DFT results

trigonal Al3As2Sb in No. 156, on the lattice of Ga3As2Sb by MACE-MPA-0 (machine-learned potential) -> elastic stiffness constant C44 25.52 GPa, Poisson's ratio (Voigt–Reuss–Hill average) 0.294, polycrystalline longitudinal sound velocity 5.066 km s⁻¹, S-wave velocity of the polycrystalline material 2.738 km s⁻¹, elastic Debye temperature θD 308.2 K
hexagonal HfSiC2 in No. 186 by PET-OMAD-S (machine-learned potential) -> elastic stiffness constant C44 25.35 GPa, Poisson's ratio (Voigt–Reuss–Hill average) 0.355, polycrystalline longitudinal sound velocity 5.704 km s⁻¹, S-wave velocity of the polycrystalline material 2.701 km s⁻¹, elastic Debye temperature θD 384.2 K
trigonal magnesium germanium nitride in No. 156 by PW91 -> elastic stiffness constant C44 51.03 GPa
rhombohedral Ag5As in No. 155 by SevenNet-l3i5 (machine-learned potential) -> elastic stiffness constant C44 11.28 GPa
Cs2Cd2Br3F3 in R-3m by SevenNet-0 (machine-learned potential) -> elastic stiffness constant C44 13.05 GPa, Poisson's ratio (Voigt–Reuss–Hill average) 0.316, polycrystalline longitudinal sound velocity 3.338 km s⁻¹, S-wave velocity of the polycrystalline material 1.733 km s⁻¹, elastic Debye temperature θD 192.6 K
WSi2 in P6422, on the lattice of TaSi2 by PBE -> elastic stiffness constant C44 114.2 GPa
rhombohedral Al6TeO12 in No. 148 by PET-OMat-S+D3(BJ) (machine-learned potential) -> elastic stiffness constant C44 145.7 GPa, Poisson's ratio (Voigt–Reuss–Hill average) 0.278, polycrystalline longitudinal sound velocity 9.003 km s⁻¹, S-wave velocity of the polycrystalline material 4.995 km s⁻¹, elastic Debye temperature θD 791.0 K
In3AlN4 in P3m1 by GFN1-xTB (tight binding) -> elastic stiffness constant C44 24.55 GPa, Poisson's ratio (Voigt–Reuss–Hill average) 0.334, Vickers hardness (empirical model) 4.532 GPa, polycrystalline longitudinal sound velocity 4.676 km s⁻¹, S-wave velocity of the polycrystalline material 2.335 km s⁻¹, elastic Debye temperature θD 308.8 K
CoCu2Al2 in R3m by PET-OMat-S (machine-learned potential) -> elastic stiffness constant C44 57.04 GPa, Poisson's ratio (Voigt–Reuss–Hill average) 0.322, polycrystalline longitudinal sound velocity 5.506 km s⁻¹, S-wave velocity of the polycrystalline material 2.822 km s⁻¹, elastic Debye temperature θD 399.8 K
tetragonal ScGaInSb3 in No. 107 by MACE-MPA-0 (machine-learned potential) -> elastic stiffness constant C44 15.40 GPa, Poisson's ratio (Voigt–Reuss–Hill average) 0.288, polycrystalline longitudinal sound velocity 3.521 km s⁻¹, S-wave velocity of the polycrystalline material 1.922 km s⁻¹, elastic Debye temperature θD 211.4 K
rhombohedral AlGa2ScS6 in No. 146 by PET-MAD-S 1.6 (machine-learned potential) -> elastic stiffness constant C44 29.24 GPa, Poisson's ratio (Voigt–Reuss–Hill average) 0.331, polycrystalline longitudinal sound velocity 6.241 km s⁻¹, S-wave velocity of the polycrystalline material 3.138 km s⁻¹, elastic Debye temperature θD 394.6 K
rhombohedral TiZr4N5 in No. 166 by PET-OMat-S (machine-learned potential) -> elastic stiffness constant C44 160.2 GPa